DFT results

When Ba3Ag2In9 (Immm) is calculated with r²SCAN, the interband ε_2 at 3 eV is 12 and the interband ε_2 at 5 eV is 3.8.
We ran HSE on CaB12C2 (Imma) and found that its calculated bandgap energy is 2.2 eV.
When AgCl₆CsRu (C2) is calculated with r2SCAN+rVV10 shifted to the HSE06 gap, the direct absorption onset at α = 10 μm⁻¹ is 1.91 eV and the ideal solar cell efficiency η (thickness L = 0.5 μm, direct absorption) is 25.9 %.
When Ca₄In₃Sn (P4/mmm) is calculated with r²SCAN, the mean Bader effective charge Q_B of Ca is 1.31 e, the mean Bader effective charge Q_B of In is -1.27 e and the mean Bader effective charge Q_B of Sn is -1.44 e.
We ran r²SCAN on Cu₂GaS₄Sr (I-42m) and found that its atomic volume is 20 Å^3/atom.
When Fr3Sn2Br9 (P-3m1) is calculated with r2SCAN+rVV10, the interband ε_2 at 3 eV is 0.50 and the interband ε_2 at 5 eV is 1.3.
When TaTi₂Zn (P4/mmm) is calculated with r²SCAN, the normalized volume derivative of the magnetic moment, (V/M)(dM/dV) is 1.94 and the bulk modulus −V(∂P/∂V) is 120 GPa.
When Cu₂Ho₂In (P4/mbm) is calculated with r²SCAN, the nearest-neighbour spacing d(Cu–Cu) is 2.53 Å, the minimum holmium–copper bond distance d_min is 2.86 Å and the minimum copper–indium bond distance d_min is 2.97 Å.